PbSnSbH (Amm2), on the lattice of PbSnSbF by LDA -> density of states within about 0.2 eV of the Fermi level 0.410 states/eV per atom, mean Fermi velocity 7.529 10⁵ m/s